ZrF4 (zirconium(IV) fluoride) (#43) by DFT-HSE06 → calculated band gap 8.35 eV
RbClF2 (#12) by r²SCAN0 → calculated band gap 6.59 eV
NbRh2Sn (#139) by PBEsol+DMFT → calculated band gap 0.00 eV
Sn2OFBr (Cmme), +5.4% shear strain between [010] and [001] by DFT (LDA) → calculated band gap 1.33 eV
Mg5Se2Te3 (#119), in the unit cell of Mg5S2Te3 by HISS → calculated band gap 3.75 eV
AgZr4InC2 (#187) by DFT-PBEsol → calculated band gap 0.00 eV
In3GaP2As2 (#38) by RS-DDH → calculated band gap 0.61 eV
CO2 (P42/mnm), at 4 GPa by DFT (LDA) → calculated band gap 6.52 eV
NaBeP (P4/nmm) by DFT-HSE06 → calculated band gap 2.23 eV
Al2AsSb (#156), (0001)-plane biaxial strain: +1%, cell clamped out of plane by TM → calculated band gap 0.51 eV
Ca2SbF (#59) by DFT-r2SCAN → calculated band gap 1.26 eV
Pt2Si (I4/mmm), +1.2% biaxial strain in the (100) plane by DFT-HSE06 → calculated band gap 0.00 eV